A Zn atom (bonded to 4 O; 3.61 Å from the defect) at an O vacancy holding two H (charge +2; as one H on metal and a hydroxyl; the missing O was bonded to 2 Ga and 1 Zn; nearest metals Ga at 1.8 Å, Zn at 2.0 Å, Ga at 2.7 Å, Zn at 3.1 Å and Zn at 3.6 Å) in InGaZnO4 in a low-density amorphous state at 5.24 g/cm³ was studied in DFT-r2SCAN (remark: not checked against measurements; a learned potential made the glass; without the cell's charged background, about 0.2 eV higher per unit of positive charge; with the core hole its sign may differ), where its Zn 1s binding energy shift without final-state effects, relative to the Zn average in the defect-free film equals 0.19 eV and its initial-state Zn 1s core-level binding energy shift relative to the same atom in the defect-free structure equals 0.23 eV.